First-principles data

| Formula | Space group | Functional | Wavelength (dip in reflectance) [nm] | Reflectance (dip in reflectance) [%] |
|---|---|---|---|---|
| SrLaPd$_{4}$ | #216 | r²SCAN | 450 | 43 |
| AuRhSnSe3 | Cmcm | r²SCAN | 500 | 40 |
| ZrIrPt$_{2}$ | #123 | r²SCAN | 600 | 49 |
| CaMgAuAl | #36 | r²SCAN | 660 | 51 |